evGW@r²SCAN run on vanadium pentafluoride (space group P4/n) finished: computed band gap = 9.8 eV
LAK run on potassium tellurate (space group I4/mmm) finished: me* = 0.58 m₀
WC run on ScPdCuZn (space group F-43m) finished: heat of formation = -0.5 eV per atom
DFT-PBEsol run on ScCo2Zr (space group Fm-3m) finished: magnetic moment per atom = 0.3 Bohr magnetons per atom
DFT-PBEsol run on Gd3GaO (space group P-4m2), in the Gd3AlO lattice finished: magnetic moment per atom = 0.0 Bohr magnetons per atom
DFT (r2SCAN) run on CdIn4Bi4S (space group R3m) finished: lowest ω_opt(Γ) (< 0 if imaginary) = 18.61 cm-1
DFT (r2SCAN) run on CaGaN (space group P4/mmm) finished: DOS within ~0.2 eV of EF = 0.283 states/eV per atom, mean Fermi speed = 7.141 10⁵ m/s, polarization-averaged intraband plasma energy = 5.008 eV, ωp (basal plane) = 4.551 eV, Drude plasma frequency for light polarized along c = 5.815 eV, direction-averaged ρλ = 15.45 10⁻¹⁶ Ω m²
hybrid DFT (HSE06) run on BaSr2ZnSi2O8 (space group P-3m1) finished: computed band gap = 6.3 eV